Simulation summary

Ti3Au/Ga2AsSb (001) contact by r²SCAN with HSE06 band edges (remark: this method failed its lab check) => Schottky barrier height for electrons 0.10 eV, Schottky barrier height for holes 0.32 eV
WC-type molybdenum phosphide (10-10)/cubic bismuth orthosilicate (100) stack by r²SCAN+rVV10 with HSE06 band edges (remark: this method failed a lab check: a barrier's change between two metals on one substrate) => Schottky barrier height for electrons 1.82 eV
Pb-terminated tetragonal perovskite-structured lead titanate (100)/lead (111) interface by r²SCAN+rVV10 with HSE06 band edges => Schottky barrier height for electrons 1.15 eV
lithium niobate-structured lithium tantalate (11−20)/titanium nitride (001) interface by r²SCAN+rVV10 with HSE06 band edges => Schottky barrier height for electrons 0.98 eV